Calculated properties

* Sr5B4TeO14 in P4/mnc, tetragonal: r2SCAN shifted to the HSE06 gap photon energy at which the direct absorption coefficient reaches 1 μm⁻¹ 5.21 eV, computed E_onset − E_g 0.52 eV, photon energy at which the direct absorption coefficient reaches 10 μm⁻¹ 6.18 eV, α_dir(589 nm) 0.00 per μm, limiting efficiency of a 0.5-micrometre-thick solar cell based on the direct absorption spectrum 0.0 %